DFT results

wurtz-stannite Li2CdSnS4
functional: r²SCAN
K0: 39 GPa

monoclinic lead magnesium selenide (Pb4MgSe5) [C2/m, No. 12]
functional: r2SCAN+rVV10
calculated density: 7.60 g cm⁻³
energy above the convex hull of competing phases: 29 meV atom⁻¹
cohesive energy: 3.57 eV atom⁻¹

monoclinic palladium aluminum germanide (Pd2AlGe) [P2_1/m, No. 11]
functional: r²SCAN
magnetic moment: 0.00 μB per atom

tetragonal neodymium ruthenium silicide (NdRuSi) [P4/nmm, No. 129]
functional: r2SCAN+rVV10
formation energy from the elements: -0.83 eV atom⁻¹

(110)-oriented cubic intermetallic RhAl2 surface [Fm-3m, No. 225]
functional: r²SCAN
E_vac − EF: 4.46 eV

orthorhombic intermetallic CaYPt [Pnma, No. 62]
functional: r²SCAN
magnetic moment: 0.00 μB per atom

monoclinic intermetallic Cs2Na10Pt13Cu10 [C2/m, No. 12]
functional: r²SCAN
Young's modulus of elasticity: 59 GPa

WRe2Rh3 [P2/c]
functional: r²SCAN
calculated density: 16.85 g cm⁻³
energy above the convex hull of competing phases: 14 meV atom⁻¹
cohesive energy: 6.78 eV atom⁻¹
total DOS at the Fermi energy: 0.47 per eV per atom

Ag5Ga6O12 [I-4], (100) surface
functional: r²SCAN
surface formation energy: 0.99 J/m2

tetragonal intermetallic Ta2RhAu [P4/nmm, No. 129]
functional: r²SCAN
shear modulus of elasticity: 49 GPa
Young's modulus of elasticity: 137 GPa

cubic titanium iridium silicide (TiIrSi) [F-43m, No. 216], (331) facet
functional: r²SCAN
surface formation energy: 1.79 J/m2

monoclinic Co48Si23C [Pm, No. 6]
functional: r²SCAN
calculated density: 7.73 g cm⁻³
energy above the convex hull of competing phases: 35 meV atom⁻¹
cohesive energy: 5.02 eV atom⁻¹
total DOS at the Fermi energy: 0.45 per eV per atom

Mg5Rh2Pt4Tl [P4/mmm], (110) surface
functional: r²SCAN
remark: on (110), S next to Mg and Rh, H to Pt
E_ads(dissociated H2S, adjacent fragments, r2SCAN): -1.65 eV

hexagonal intermetallic WPd3 [P6_3/mmc, No. 194]
functional: r²SCAN
K0: 241 GPa

monoclinic silicon ditelluride (SiTe2) [P2_1/c, No. 14]
functional: r2SCAN+rVV10
formation energy from the elements: -0.07 eV atom⁻¹

Ba5(BO3)3Br [C2221]
functional: r2SCAN+rVV10
K0: 69 GPa